First-principles data

| Compound | Space group | System | Functional | Calculated bandgap [eV] | expt. |
|---|---|---|---|---|---|
| AlBN2 | Pmc21 | (010) surface, 10.1 Å film | HSE06 | 3.3 | - |
| (0001) CdIn$_{3}$ surface | P6$_{3}$/mmc, hexagonal | t$_{film}$ = 13.5 Å | PBEsol | 0.0 | - |
| (001) β-NOTa surface | P2$_{1}$/c, monoclinic | t$_{film}$ = 10.3 Å | HSE06@PBE | 3.1 | bulk NOTa (P21/c): band gap 2.5 eV |
| HfZrO4 | Pban | - | SCAN | 4.8 | - |